With hybrid DFT (HSE06), we obtain for AlInSc2N4 in No. 99 a computed energy gap of 1.29 eV.
Calculations on ZnHgMg4Te6 in No. 156 (at the lattice parameters of Cd4HgZnTe6) with B3LYP yield a computed direct band gap of 1.534 eV.